Simulation summary

Within r²SCAN shifted to the HSE06 gap, K2Zr2O5 (Pnna) is found to have an a-axis refractive index at 589 nm of 1.92, a nb(589 nm) of 1.88 and a c-axis refractive index at 589 nm of 1.89.

CrFe3Pd6 (P21/m) was studied in r2SCAN, where its resistivity × MFP, worst axis equals 27.1 ×10⁻¹⁶ Ω m² and its spin polarization of the current equals 71 %.

CsRb2PtO4 (Immm) was studied in r2SCAN, where its me*[010] equals 9.9 m_e and its me*[001] equals 48 m_e.

monoclinic CuInP2Sr (C2/m, monoclinic) was studied in r2SCAN, where its modulus of the copper nuclear quadrupole coupling e²Qq/h equals 57.2 MHz, its frequency of the uppermost Cu NQR line equals 28.6 MHz, its In-site Vzz equals 23.2 ×10²¹ V/m², its EFG asymmetry (In) equals 0.31, its modulus of the indium nuclear quadrupole coupling e²Qq/h equals 432 MHz and its frequency of the uppermost In NQR line equals 71.5 MHz.

trigonal Br6CaCs2Mn (P-3m1, trigonal) was studied in r²SCAN with spin–orbit coupling, where its MAE/V equals 0.0044 MJ/m³ and its E_MCA equals 0.0094 meV per magnetic atom.

monoclinic C13H8F2N4S (C2/c, monoclinic) was studied in r²SCAN+rVV10, where its ⟨q_Bader⟩(C) equals 0.19 e, its ⟨q_Bader⟩(H) equals 0.11 e, its ⟨q_Bader⟩(N) equals -0.45 e, its ⟨q_Bader⟩(S) equals -0.11 e and its ⟨q_Bader⟩(F) equals -0.69 e.

Within r2SCAN, trigonal ordered K1.5Li0.5SeO4 (P-3m1, trigonal) is found to have a ⟨q_Bader⟩(K) of 0.87 e, a ⟨q_Bader⟩(Li) of 0.94 e, a ⟨q_Bader⟩(Se) of 2.94 e and a ⟨q_Bader⟩(O) of -1.18 e.

Within r²SCAN+rVV10, monoclinic AcTe6Tl3U2 (C2/m, monoclinic) is found to have a magnitude of the spin contribution to the uranium magnetic moment in the presence of SOC of 2.63 Bohr magnetons.